Computed values

| compound | symmetry | theory | mean atomic volume [Å³ per atom] |
|---|---|---|---|
| InBSb₂ | No. 160 | DFT-LDA | 24.6 |